DFT results

1. CaZn2As2 in No. 164, hole self-trapping: r2SCAN meta-GGA (remark: no self-trapped carrier was found) trapping energy E_trap 0.00 eV
2. (0001)-oriented Zr2SbP surface in No. 194, outermost layer a half-occupied layer of Sb, subsurface Zr: r2SCAN meta-GGA isotropic surface stress f (tensile positive) 2.2 N/m
3. zinc blende gallium arsenide, Bi_{Ga} defect, at the defect's most favorable μ limit: r2SCAN with HSE06 band edges (remark: further charges may be stable) energy of defect formation with the Fermi level at the gap centre 1.75 eV
4. GaAlF6 in No. 148, hole self-trapping: r2SCAN meta-GGA trapping energy E_trap 1.74 eV, Et − Ev 4.12 eV, strain energy of the distorted lattice 2.38 eV, barrier height for site-to-site hopping 0.20 eV